Simulation summary

| Compound | System | Theory | Remark | d(Se–H) [angstrom] | Interatomic distance of the Se-Si bond (adsorbate to substrate) [angstrom] | Interatomic distance of the Se-Co bond (adsorbate to substrate) [angstrom] | Height along the surface normal, measured from the adsorbate-free slab's topmost heavy atom [angstrom] |
|---|---|---|---|---|---|---|---|
| clean Si-Co-Si trilayer-terminated CoSi<sub>2</sub>(111) | Se atom (in HSe; bonded to H, and to Si and Co of the surface) of reacted H2Se (split into HSe (on Co and Si) and H (on Co)), adsorbate coverage of 0.91 per nm² | r²SCAN+rVV10 | other products may be lower | 1.48 | 2.36 | 2.45 | 1.8 |